First-principles data

r2SCAN+rVV10 gives O3V(001) surface (C2/m, no. 12) (half a plane of O termination above half a plane of O and 2 O, from the bulk band edges) an ionisation energy of 7.55 eV.
r2SCAN+U predicts that IrO9V3(001) surface (C2/c, no. 15) (half a plane of IrO termination above O, from the bulk band edges) has an ionisation energy of 6.33 eV.
r2SCAN meta-GGA gives Hf3Ni4Sb4(100) surface (I-42m, no. 121) (2 Ni termination above Hf3Sb4, from the bulk band edges) an ionisation energy of 4.36 eV.
r2SCAN meta-GGA predicts that BaCa2MgO8Si2(0001) surface (P-3, no. 147) (half a plane of BaO2 termination above Si, from the bulk band edges) has an ionisation energy of 6.13 eV.
HSE06 hybrid DFT predicts that the (011) surface of ZnSO4·H2O (C2/c) (ending in O over 2 O, from the bulk band edges) has an ionisation energy of 9.02 eV.
HSE06 hybrid DFT gives a (110) slab of malayaite (CaO5SiSn) (O termination above CaSiO, from the bulk band edges) an ionisation energy of 8.52 eV.
r2SCAN+U predicts that O3VZn(110) surface (Cmcm, no. 63) (Zn termination above 3 O, from the bulk band edges) has an ionisation energy of 5.29 eV.
HSE06 hybrid DFT gives the (100) surface of BaCu(PO4)F (P212121) (ending in O over O, from the bulk band edges) an ionisation energy of 7.78 eV.
HSE06 hybrid DFT gives the (211) surface of GeF2 (Pnma) (ending in half a plane of F over F, from the bulk band edges) an ionisation energy of 7.56 eV.
r2SCAN+rVV10 gives InSe3Si(001) surface (C2/m, no. 12) (Se termination above Si, from the bulk band edges) an ionisation energy of 5.41 eV.
r2SCAN+rVV10 predicts that α-arsenic tritelluride(201) surface (Te termination above Te and As, from the bulk band edges) has an ionisation energy of 4.92 eV.
r2SCAN meta-GGA gives Ga2S5Sr2(010) surface (Pbca, no. 61) (S termination above S and 2 Sr, from the bulk band edges) an ionisation energy of 5.25 eV.
r2SCAN meta-GGA gives BaGd2O5Pd(001) surface (P4/mbm, no. 127) (half a plane of O termination above Gd2O, from the bulk band edges) an ionisation energy of 6.00 eV.
r2SCAN meta-GGA predicts that LaP6Si2(130) surface (Cmc21, no. 36) (P (out of LaSiP2) termination above P, 3 P, LaSiP (out of LaSiP2) and LaSiP, from the bulk band edges) has an ionisation energy of 5.04 eV.
HSE06 hybrid DFT gives CdSe2Zn(10-10) surface (P3m1, no. 156) (CdSe termination above ZnSe, from the bulk band edges) an ionisation energy of 5.99 eV.
r2SCAN meta-GGA gives the (001) surface of CuMg2O3 (C2/m) (ending in Mg over O, from the bulk band edges) an ionisation energy of 3.82 eV.
HSE06 hybrid DFT predicts that a (010) slab of LiGaBr4 (lithium tetrabromogallate) (P21/c, no. 14) (2 Br (out of GaBr3) termination above GaBr (out of GaBr3), Br, Li, Li, Br and GaBr3, from the bulk band edges) has an ionisation energy of 8.04 eV.
r2SCAN+rVV10 predicts that CsP7(100) surface (Pbcm, no. 57) (P termination above 2 P, from the bulk band edges) has an ionisation energy of 4.28 eV.
r2SCAN meta-GGA predicts that a (100) slab of SiO2 (silica) (I-43m, no. 217) (half a plane of O termination above Si, from the bulk band edges) has an ionisation energy of 10.62 eV. Experimentally, SiO2 (amorphous) has an ionisation energy of 9.4 eV.
r2SCAN+U gives ilmenite-type manganese metastannate(01-12) surface (R-3, no. 148) (O termination above O and Mn, from the bulk band edges) an ionisation energy of 5.48 eV.
r2SCAN+rVV10 gives Mg3SeTe2(010) surface (Cc, no. 9) (Mg termination above MgTeSe, from the bulk band edges) an ionisation energy of 6.05 eV.
r2SCAN+rVV10 predicts that As2BaIn2(001) surface (P2/m, no. 10) (In termination above As, from the bulk band edges) has an ionisation energy of 3.43 eV.
r2SCAN+U gives olivine ferric phosphate(110) surface (Pnma, no. 62) (half a plane of O termination above Fe, half a plane of O and P, from the bulk band edges) an ionisation energy of 8.52 eV.
r2SCAN meta-GGA predicts that N6WZr3(130) surface (Cmc21, no. 36) (N termination above Zr and N, from the bulk band edges) has an ionisation energy of 5.14 eV.
HSE06 hybrid DFT gives Ag3S2Se2V(201) surface (Cmm2, no. 35) (V termination above 2 S, from the bulk band edges) an ionisation energy of 4.94 eV.
HSE06 hybrid DFT predicts that K6OS6Si2(010) surface (P21/c, no. 14) (K termination above S and K, from the bulk band edges) has an ionisation energy of 4.27 eV.
r2SCAN+rVV10 predicts that C6H12N2O6P2Zn2(001) surface (P21/c, no. 14) (Zn termination above O, from the bulk band edges) has an ionisation energy of 7.36 eV.
r2SCAN meta-GGA predicts that tetragonal arsenic(V) oxide(100) surface (O termination above O and As, from the bulk band edges) has an ionisation energy of 9.88 eV.
r2SCAN meta-GGA predicts that baddeleyite-type scandium oxyfluoride(100) surface (F termination above Sc, from the bulk band edges) has an ionisation energy of 7.91 eV.
r2SCAN meta-GGA gives the (010) surface of K3GeO3(NH2) (P-1) (ending in K over H, from the bulk band edges) an ionisation energy of 3.93 eV.
r2SCAN meta-GGA gives a (10-11) slab of LaInO3 (lanthanum indate) (P63/mmc, no. 194) (half a plane of La termination above 2 O, from the bulk band edges) an ionisation energy of 4.94 eV.
HSE06 hybrid DFT predicts that the (001) surface of Sr2B2O5 (P21/c) (ending in O over O and B, from the bulk band edges) has an ionisation energy of 6.77 eV.